Compound & Symmetry & Case & Method & Remark & Density of states within about 0.4 eV of the Fermi level [states/eV per atom] \\
\hline
LaRhPdGa2 & I-4m2 & germanium dopant on a gallium site, 1 in 10 & DFT (PBEsol) & - & 0.611 \\
Ge2SiC & R3m & neutral germanium vacancy (4-fold site), 28-atom cell & optB88-vdW & doubtful: the average over energy may be far from the value at the Fermi level itself, and can even change the other way & 0.119 \\
MoCr4Pt & F-43m & - & DFT-LDA & - & 0.950 \\
Ge7Si4C3 & Cm & - & r2SCAN+rVV10 & - & 0.078 \\